| Compound | Space group | Case | Theory | Remark | Defect formation energy [eV] |
|---|---|---|---|---|---|
| AlSb (aluminum antimonide) | - | neutral O in an interstitial position, 54-atom supercell, Sb-rich conditions | SevenNet-0 (machine-learned potential) | - | -1.54 |
| TaPbS2 | P63/mmc | neutral S vacancy, 32-atom cell, from the pure elements | PET-MAD-S 1.6 (machine-learned potential) | - | 3.61 |
| trigonal Sn₂PbSeTe₂ | P3m1, no. 156 | neutral Pb vacancy, supercell size: 24 atoms, reference: pure elements | PET-OMAD-S (machine-learned potential) | - | 1.10 |
| triclinic Ga₂Al₅As₇ (gallium aluminum arsenide) | P1, no. 1 | neutral Ga antisite on the Al site (site 3 of 3), supercell size: 28 atoms, reference: pure elements | DFT (PBEsol) | - | 0.25 |
| chalcopyrite copper gallium diselenide | - | neutral Ga antisite on the Cu site, supercell size: 32 atoms, reference: pure elements | PBEsol+D3 | doubtful: it includes the strain energy of another functional's geometry | 1.50 |
| cubic Ca₃AsCl₃ | Pm3̄m, no. 221 | neutral Cl interstitial, supercell size: 28 atoms, reference: pure elements | MACE-MPA-0 (machine-learned potential) | - | -1.61 |
| trigonal YAl₂N₃ (yttrium aluminum nitride) | P3̄m1, no. 164 | neutral Al antisite on the Y site, supercell size: 24 atoms, reference: pure elements | SCAN | doubtful: it includes the strain energy of another functional's geometry | 0.96 |
| monoclinic SnSi₁₃ (tin silicide) | Cm, no. 8 | neutral Si vacancy (site 12 of 13), 42-atom supercell, Sn-rich conditions | DFT (PBEsol) | - | 3.26 |
| rutile vanadium dioxide | - | neutral O vacancy, 24-atom supercell, O-rich conditions | DFT-LDA | - | 4.33 |
| orthorhombic Sn₃GeO₈ | Immm, no. 71 | neutral O vacancy (site 2 of 3), supercell size: 24 atoms, reference: pure elements | SevenNet-0 (machine-learned potential) | - | 4.10 |
| monoclinic ZrTi₃Mo₄Si₈ (zirconium titanium molybdenum silicide) | C2, no. 5 | neutral Ti antisite on the Mo site (next to 6 Si), supercell size: 32 atoms, reference: pure elements | r2SCAN meta-GGA | - | -0.49 |
| rhombohedral Na₄LiF₅ (sodium lithium fluoride) | R3̄m, no. 166 | neutral F vacancy (site 2 of 3), supercell size: 30 atoms, reference: pure elements | DFT (PBEsol) | - | 6.50 |
| cubic barium zirconate | Pm3̄m, no. 221 | neutral Ba antisite on the Zr site, supercell size: 35 atoms, reference: pure elements | DFT (PBE) | - | 9.27 |
| monoclinic Ni-Al compound NiAl₇ | C2/m, no. 12 | neutral N in an interstitial position, supercell size: 32 atoms, reference: pure elements | DFT (PBEsol) | - | -0.36 |
| trigonal TaWMoP₃ (tantalum tungsten molybdenum phosphide) | P3m1, no. 156 | neutral Ta interstitial, supercell size: 24 atoms, reference: pure elements | DFT (PBE) | - | 6.69 |
| rhombohedral Ti₈C₅ (titanium carbide) | R3̄m, no. 166 | neutral C vacancy (site 1 of 3), 26-atom supercell, C-rich conditions | DFT (PBE) | doubtful: it includes the strain energy of another functional's geometry | 2.80 |
| sinoite (disilicon dinitride oxide) | - | neutral Cu in an interstitial position, supercell size: 30 atoms, reference: pure elements | DFT (PBEsol) | - | 4.10 |
| trigonal InGa₃S₄ (indium gallium sulfide) | P3m1, no. 156 | neutral S vacancy (site 4 of 4), supercell size: 32 atoms, reference: pure elements | PBE+rVV10L | doubtful: it includes the strain energy of another functional's geometry | 1.68 |
| triclinic Hg₃ZnSe₂Te₂ | P1, no. 1 | neutral Te antisite on the Zn site, supercell size: 32 atoms, reference: pure elements | PET-OMat-S (machine-learned potential) | - | 1.82 |
| orthorhombic ZrTiSi₂ (zirconium titanium silicide) | Pmn2₁, no. 31 | neutral N in an interstitial position, supercell size: 32 atoms, reference: pure elements | RPBE | doubtful: it includes the strain energy of another functional's geometry | 0.54 |
| C15 HfMo₂ | - | neutral Mo vacancy, 24-atom supercell, Hf-rich conditions | DFT (PBEsol) | - | 3.14 |
| W2SSe3 | P3m1 | neutral W vacancy (next to 6 Se), 24-atom cell, from the pure elements | r2SCAN+D3(BJ) | - | 5.10 |
| trigonal MgZnO₂ (magnesium zinc oxide) | P3m1, no. 156 | neutral Mg vacancy (site 1 of 3), supercell size: 36 atoms, reference: pure elements | DFT-LDA | doubtful: it includes the strain energy of another functional's geometry | 9.09 |
| orthorhombic In₄PAs₂Sb | Pmm2, no. 25 | neutral In vacancy (next to 2 As and 2 P), supercell size: 32 atoms, reference: pure elements | MACE-MPA-0 (machine-learned potential) | - | 2.15 |
| In2CTe | R3m | neutral In vacancy (3-fold site), 28-atom cell, from the pure elements | MACE-MPA-0 (machine-learned potential) | - | 2.19 |
| Sc2BC2 | I4/mmm | neutral He interstitial, 25-atom cell, from the pure elements | PET-OMat-S (machine-learned potential) | - | 2.05 |
| W2MoSi6 | C222 | neutral Mo vacancy, 36-atom cell, from the pure elements | DFT (PBE) | - | 2.56 |
| trigonal SnGe₅Si₂ | P3m1, no. 156 | neutral Ge antisite on the Si site (site 1 of 2), supercell size: 32 atoms, reference: pure elements | PET-MAD-S 1.6 (machine-learned potential) | - | -0.06 |
| Pb3S2Se | P-1 | neutral S vacancy (site 1 of 3), 36-atom cell, from the pure elements | PET-OMat-S (machine-learned potential) | - | 2.24 |
| cubic LaB₆ (lanthanum hexaboride) | Pm3̄m, no. 221 | neutral O in an interstitial position, 28-atom supercell, B-rich conditions | MACE-MPA-0 (machine-learned potential) | - | -0.49 |
| monoclinic Zn-Al compound Zn₂Al₅ | C2/m, no. 12 | neutral Al vacancy (next to 10 Al and 2 Zn), 35-atom supercell, Zn-rich conditions | DFT (PBE) | - | 0.52 |
| Pt2Si | Fmmm | neutral Pt vacancy, under +1.2% of biaxial strain in the (110) plane, 24-atom cell, Pt-rich | DFT (PBEsol) | - | 2.07 |